Calculated properties

triclinic C16H12Cl3NO3 (P-1, no. 2) by r²SCAN+rVV10 -> dNN(C–H) 1.08 Å, nearest-neighbour spacing d(C–C) 1.21 Å, dNN(C–O) 1.21 Å, dNN(C–N) 1.37 Å, dNN(C–Cl) 1.77 Å
La8Si5ON14 (P-1) by r²SCAN + SOC -> valence-band spin-splitting energy 0.00 meV, k-linear spin-splitting coefficient of the valence band 0.00 eV Å, conduction-band spin splitting 0.00 meV, spin-splitting strength α in the conduction band 0.00 eV Å
triclinic AuAg2TlBr8 (P-1, no. 2) by r²SCAN+rVV10 -> mean atoms-in-molecules (AIM) basin volume for Tl 20.4 Å^3, mean atoms-in-molecules (AIM) basin volume for Ag 22.7 Å^3, mean atoms-in-molecules (AIM) basin volume for Au 20.6 Å^3, mean atoms-in-molecules (AIM) basin volume for Br 33.4 Å^3
pyrite-type CdS2 (Pa-3) by r2SCAN meta-GGA -> bulk-to-shear modulus ratio 2.54, longitudinal sound velocity vL 4.72 km s⁻¹, transverse speed of sound 2.40 km s⁻¹, Debye sound velocity vD 2.69 km s⁻¹, θD 289 K, minimal lattice thermal conductivity (k_min) 0.69 W/mK
Co2NbSn (Fm-3m) by r2SCAN meta-GGA -> K0 188 GPa
rhombohedral Ti2Se2S (R-3m, no. 166) by r²SCAN+rVV10 -> lightness in the CIE L*a*b* color space 68, CIE 1976 a* coordinate 1, color parameter b* -1, chroma in the CIE L*a*b* colour space 1
Ag4In3Sn (Pmm2) by r2SCAN meta-GGA -> Sn 5s orbital occupancy per atom 1.7, band center ε_5s − EF of occupied Sn states -6.93 eV, Sn 5p orbital occupancy per atom 2.7, band center ε_5p − EF of occupied Sn states -3.20 eV
orthorhombic ZrHf3Ge2 (Fmm2, no. 42) by r2SCAN meta-GGA -> Zr-site Vzz -1.62 ×10²¹ V/m², η of the EFG at Zr 0.46, Zr quadrupolar coupling magnitude 6.89 MHz, highest ν_NQR(Zr) 1.99 MHz, Ge-site Vzz 12.8 ×10²¹ V/m², η of the EFG at Ge 0.02